Calculated properties

Within BEEF-vdW against the same structure, ZrP (#225) (compare: structure) is found to have an energy in BEEF-vdW above the lower structure in its try's report of 48 meV per atom.